compound & method & remark & result \\
\hline
tetragonal barium tungstate (112) grown on rhombohedral bismuth selenide (0001) & r2SCAN+rVV10 & - & ideal work of separation 0.410 J/m²; minimum distance across the interface d$_{min}$ 2.29 Å; interface dipole (ID) -0.403 eV \\
cubic K$_{2}$Pt(111) grown on orthorhombic lanthanum gallate (110) & r2SCAN+rVV10 & - & ideal work of separation 0.922 J/m²; minimum distance across the interface d$_{min}$ 2.62 Å; interface dipole (ID) -0.553 eV \\
R3m InSe(0001) on F-43m BeTe(110), fit 3 & r2SCAN+rVV10 & - & ideal work of separation 0.174 J/m²; minimum distance across the interface d$_{min}$ 3.65 Å; interface dipole (ID) 0.0933 eV \\
face-centered cubic gold(100) grown on tetragonal Ca$_{4}$As$_{2}$O(001) & r2SCAN+rVV10 & this method failed a lab check: work of separation & ideal work of separation 1.41 J/m² \\